Calculated properties

Formula  System  Functional  Remark  Result
α-cristobalite SiO2(101) with 4.9 single silanols per nm²  reaction O-Al(iBu)2* + H2O → O-Al(iBu)(OH)* + isobutane (co-reactant's ligand exchange; following O-H* + Al(iBu)3 → O-Al(iBu)2* + isobutane; the grafted Al is bonded to one O and one OH of the surface), 1.63 nm² cell  transition-state theory on RPBE//r2SCAN+rVV10  r2SCAN+rVV10 missed its lab check on barriers  log10 of the rate constant of crossing the barrier in s⁻¹ (from the adsorbed state, 400 °C) 7.8
amorphous AlOF  ligand transfer F* + Ga(CH3)3 → CH3* + GaF(CH3)2, which hands CH3 to a top Al atom (originally bonded to 4 F and 2 O), 1.39 nm² cell  transition-state theory on r2SCAN+rVV10  this method missed its lab check on barriers; a higher saddle may lie on the way; a lower path may exist; one site of one small amorphous model; the barrier may be largely the molecule's release from another site; the products lie above the transition state; the starting site has a lower form  log10 of the rate constant of crossing the barrier in s⁻¹ (from the adsorbed state, 150 °C) 1.3; log10 of the rate constant of crossing the barrier in s⁻¹ (from the adsorbed state, 250 °C) 3.3; log10 of the rate constant of crossing the barrier in s⁻¹ (from the adsorbed state, 350 °C) 4.7
(0001) surface of β-Si₃N₄ covered with NH₂ (6.0 nm⁻²) and NH (6.0 nm⁻²)  reaction N-SiI3* + NH3 → N-SiI2(NH2)* + HI (co-reactant's ligand exchange; following N-H* + SiI4 → N-SiI3* + HI; the grafted Si is bonded to one NH of the surface), 1.50 nm² cell  transition-state theory on HSE06-D3(BJ)//r2SCAN+rVV10  r2SCAN+rVV10 missed its lab check on barriers; this method's largest rise lies between other states  log10 of the rate constant of crossing the barrier in s⁻¹ (from the adsorbed state, 100 °C) 6.1; log10 of the rate constant of crossing the barrier in s⁻¹ (from the adsorbed state, 200 °C) 7.5; log10 of the rate constant of crossing the barrier in s⁻¹ (from the adsorbed state, 300 °C) 8.5; log10 of the rate constant of crossing the barrier in s⁻¹ (from the adsorbed state, 400 °C) 9.1
Si(100)-(2×1), with one H on each dimer atom  reaction Si-H* + Ta(NtBu)(NEt2)3 → Si-Ta(NtBu)(NEt2)2* + HNEt2 (ligand exchange on a hydrogen-ended surface), 1.18 nm² cell  transition-state theory on rev-vdW-DF2//r2SCAN+rVV10  not checked against measurements; crowded by its periodic images; the products lie above the transition state  log10 of the rate constant of crossing the barrier in s⁻¹ (from the adsorbed state, 100 °C) 3.2; log10 of the rate constant of crossing the barrier in s⁻¹ (from the adsorbed state, 200 °C) 5.3; log10 of the rate constant of crossing the barrier in s⁻¹ (from the adsorbed state, 300 °C) 6.6; log10 of the rate constant of crossing the barrier in s⁻¹ (from the adsorbed state, 400 °C) 7.6
H-covered Ge(111) with one adatom bound to each topmost Ge  etch step (*Ge)GeH2F → *GeH + GeHF(g) (GeHF leaving), 1.25 nm² cell  transition-state theory on HSE06-D3(BJ)//r2SCAN+rVV10  r2SCAN+rVV10 missed its lab check on barriers; the products lie above the transition state  log10 of the rate constant of crossing the barrier in s⁻¹ (25 °C) -14.9; log10 of the rate constant of crossing the barrier in s⁻¹ (250 °C) -2.9; log10 of the rate constant of crossing the barrier in s⁻¹ (600 °C) 3.5
Si0.5Ge0.5(100)-(2×1), with one H on each dimer atom  etch step (*Si)GeF3 + HF(g) + H2O(g) → *SiH + GeF4(g) + H2O(g) (HF breaking the last Ge-Si back bond, with H2O as the proton's relay; once the site has reacted with 2 HF), at the Ge that starts bonded to F at 1.73, F at 1.75, F at 1.75 and Si at 2.39 Å, whose 2.39 Å bond breaks, 1.22 nm² cell  transition-state theory on RPBE//r2SCAN+rVV10  r2SCAN+rVV10 missed its lab check on barriers; a lower path may exist; one random arrangement of the alloy  log10 of the rate constant of crossing the barrier in s⁻¹ (from the adsorbed state, 25 °C) -32.9; log10 of the rate constant of crossing the barrier in s⁻¹ (from the adsorbed state, 250 °C) -14.2
otherwise unpassivated InN(10-10) surface  reaction Al(CH3)2* + H* → AlCH3* + CH4(g) (elimination from an adsorbed fragment; the group's CH3 leaves with the other site's H) at two bonded surface atoms (In-H and N-Al(CH3)2), 1.61 nm² cell  transition-state theory on HSE06-D3(BJ)//r2SCAN+rVV10  not checked against measurements; the surface rearranged as it relaxed  log10 of the rate constant of crossing the barrier in s⁻¹ (from the start of the path, 400 °C) 1.2; log10 of the rate constant of crossing the barrier in s⁻¹ (from the start of the path, 550 °C) 3.4; log10 of the rate constant of crossing the barrier in s⁻¹ (from the start of the path, 700 °C) 5.0
hydroxylated α-Al2O3(0001), with 15.3 bridging OH per nm²  reaction O-H* + NbF5 → O-NbF4* + HF (first ligand exchange), 1.37 nm² cell  transition-state theory on HSE06-D3(BJ)//r2SCAN+rVV10  r2SCAN+rVV10 missed its lab check on barriers; other bonds change too  log10 of the rate constant of crossing the barrier in s⁻¹ (from the adsorbed state, 100 °C) 2.4; log10 of the rate constant of crossing the barrier in s⁻¹ (from the adsorbed state, 200 °C) 4.4; log10 of the rate constant of crossing the barrier in s⁻¹ (from the adsorbed state, 300 °C) 5.6; log10 of the rate constant of crossing the barrier in s⁻¹ (from the adsorbed state, 400 °C) 6.5
hydroxylated rutile SnO2(110), with 4.7 terminal OH and 4.7 bridging OH per nm²  reaction O-H* + Sn(OMe)4 → O-Sn(OMe)3* + MeOH (first ligand exchange), 1.29 nm² cell  transition-state theory on HSE06-D3(BJ)//r2SCAN+rVV10  r2SCAN+rVV10 missed its lab check on barriers; a barrierless path may exist; a lower path may exist; other bonds change too; sensitive to the slab's thickness; the products lie above the transition state  log10 of the rate constant of crossing the barrier in s⁻¹ (from the adsorbed state, 100 °C) 5.4; log10 of the rate constant of crossing the barrier in s⁻¹ (from the adsorbed state, 200 °C) 7.0; log10 of the rate constant of crossing the barrier in s⁻¹ (from the adsorbed state, 300 °C) 8.0; log10 of the rate constant of crossing the barrier in s⁻¹ (from the adsorbed state, 400 °C) 8.7
Si₂N₂O (amorphous, surface groups per nm²: 1.7 NH₂, 3.4 OH, 3.4 NH)  etch step (*NH)(*O)SiF2 + HF(g) + NH3(g) → (*NH)SiF3 + *OH + NH3(g) (HF breaking the Si-O back bond, with NH3 as the proton's relay; once the site has reacted with 1 HF), at the Si that starts bonded to F at 1.58, F at 1.60, O at 1.62 and N at 1.68 Å, whose 1.62 Å bond breaks, 1.18 nm² cell  transition-state theory on r2SCAN+rVV10  this method missed its lab check on barriers; a higher saddle may lie on the way; a proton is already shared or passed in the adsorbed state; its edge-sharing tetrahedra may be unusually reactive; one patch of a glass that a learned potential made; one site of one small amorphous model; the surface is metastable, as it has a lower form  log10 of the rate constant of crossing the barrier in s⁻¹ (from the adsorbed state, 25 °C) -17.7; log10 of the rate constant of crossing the barrier in s⁻¹ (from the adsorbed state, 250 °C) -5.3; log10 of the rate constant of crossing the barrier in s⁻¹ (from the adsorbed state, 600 °C) 1.3
hydroxylated β-Ga₂O₃(010) with a terminal-OH coverage of 5.8 per nm² and a bridging-OH coverage of 5.8 per nm²  reaction O-H* + Ga(iPr)3 → O-Ga(iPr)2* + C3H8 (first ligand exchange), 1.37 nm² cell  transition-state theory on HSE06-D3(BJ)//r2SCAN+rVV10  r2SCAN+rVV10 missed its lab check on barriers  log10 of the rate constant of crossing the barrier in s⁻¹ (from the adsorbed state, 100 °C) 1.7; log10 of the rate constant of crossing the barrier in s⁻¹ (from the adsorbed state, 200 °C) 4.1; log10 of the rate constant of crossing the barrier in s⁻¹ (from the adsorbed state, 300 °C) 5.7; log10 of the rate constant of crossing the barrier in s⁻¹ (from the adsorbed state, 400 °C) 6.8
hydroxylated hexagonal La₂O₃(0001) with a surface OH concentration of 10.0 × 10¹⁴ cm⁻²  reaction O-AlMe(OiPr)* + H2O → O-Al(OH)(OiPr)* + CH4 (co-reactant's ligand exchange; following O-H* + AlMe2(OiPr) → O-AlMe(OiPr)* + CH4; the grafted Al is bonded to one O and one OH of the surface), 1.20 nm² cell  transition-state theory on HSE06-D3(BJ)//r2SCAN+rVV10  r2SCAN+rVV10 missed its lab check on barriers  log10 of the rate constant of crossing the barrier in s⁻¹ (from the adsorbed state, 300 °C) 2.3; log10 of the rate constant of crossing the barrier in s⁻¹ (from the adsorbed state, 400 °C) 3.8
unpassivated clean GaAs(110) surface  reaction PH2C(CH3)3(g) → PHC(CH3)3* + H* (dissociative adsorption; PHC(CH3)3 goes to the Ga atom and H to the As atom) at two bonded surface atoms (bare Ga and bare As), 1.35 nm² cell  transition-state theory on rev-vdW-DF2//r2SCAN+rVV10  r2SCAN+rVV10 missed its lab check on barriers  log10 of the rate constant of crossing the barrier in s⁻¹ (from the adsorbed state, 400 °C) 3.0; log10 of the rate constant of crossing the barrier in s⁻¹ (from the adsorbed state, 550 °C) 4.9; log10 of the rate constant of crossing the barrier in s⁻¹ (from the adsorbed state, 700 °C) 6.1
AlN(10-10) surface terminated by one OH per top-layer Al and one H per top-layer N  reaction O-H* + WF6 → O-WF5* + HF (first ligand exchange), 0.93 nm² cell  transition-state theory on rev-vdW-DF2//r2SCAN+rVV10  r2SCAN+rVV10 missed its lab check on barriers; other bonds change too; the products lie above the transition state  log10 of the rate constant of crossing the barrier in s⁻¹ (from the adsorbed state, 100 °C) 9.3; log10 of the rate constant of crossing the barrier in s⁻¹ (from the adsorbed state, 200 °C) 10.2; log10 of the rate constant of crossing the barrier in s⁻¹ (from the adsorbed state, 300 °C) 10.7; log10 of the rate constant of crossing the barrier in s⁻¹ (from the adsorbed state, 400 °C) 11.1